{"compound": "rearranged form of fluorinated monoclinic ZrO2(-111), with F, after replacing 0.8 O per nm² by 2 F each", "system": "removal of one surface atom as ZrF4(g), 1.33 nm² cell", "method": "rev-vdW-DF2//r2SCAN+rVV10", "remark": "not checked against measurements; a rebuilt layer, which a real surface needn't reach; an upper bound", "E_rem, lowest value among the sites found, any ligands sourced from the surface [eV]": 2.16}
{"compound": "Cu", "space_group": "Fm-3m", "system": "interstitial B", "method": "r²SCAN", "remark": "not checked against measurements", "relative formation energy of B (most stable site = 0) [eV]": 0.00}
{"compound": "reaction Mo(CH2CHCH2)Cp(CO)2* → Mo(CH2CHCH2)(CO)2* + (Cp)* on Mo(110)", "method": "RPBE//rev-vdW-DF2", "remark": "it probably has a faster way to split; DFT didn't follow the whole path", "forward activation barrier from the adsorbed reactant [eV]": 1.63, "E_a,app (from the gas-phase reactant) [eV]": -0.70}
{"compound": "P substituting for Ni at the Σ3 (111)[1-10] symmetric tilt grain boundary in CsCl-type NiAl", "system": "most stable site, one solute atom per 0.57 nm²", "method": "r²SCAN", "minimum P-Ni distance from the solute [Å]": 2.13, "minimum P-Al distance from the solute [Å]": 2.50, "Bader charge of the P solute [e]": -1.81, "Voronoi volume V_V of solute P [Å3]": 13.0}